| compound | space group | method | result |
|---|---|---|---|
| CaSiF₆ | R3̄ | r²SCAN+rVV10 | lowest zone-center optical phonon frequency 122 cm-1; max. Gamma-point phonon frequency (incl. LO/TO splitting) 848 cm-1 |
| LiRaLaCl₆ | P3 | r²SCAN+rVV10 | lowest zone-center optical phonon frequency 67 cm-1; max. Gamma-point phonon frequency (incl. LO/TO splitting) 278 cm-1; average frequency ω_avg of the polar lattice vibrations 114 cm-1 |
| NaBeSb | P63/mmc | r²SCAN+rVV10 | lowest zone-center optical phonon frequency 51 cm-1; max. Gamma-point phonon frequency (incl. LO/TO splitting) 557 cm-1; average frequency ω_avg of the polar lattice vibrations 142 cm-1 |
| Pb₃I₂Cl₄ | R3̄m | r²SCAN+rVV10 | lowest zone-center optical phonon frequency 24 cm-1; max. Gamma-point phonon frequency (incl. LO/TO splitting) 185 cm-1; lowest principal value of static ε_r 9.50 |